Simulation summary

Formula & Case & Theory & Remark & Quadrupole coupling C_Q of ⁶⁷Zn [MHz] \\
\hline
non-crystalline InGaZnO$_4$ & Zn atom (bonded to 4 O; 3.18 Å from the defect) at an O vacancy (charge 0; the missing O was bonded to 1 In, 1 Ga and 2 Zn; nearest metals Ga at 1.8 Å, In at 2.3 Å, Zn at 2.5 Å, Zn at 2.5 Å and Zn at 3.2 Å) & LAK on r2SCAN geometries & such values missed their lab check; a learned potential made the glass & 15.7 \\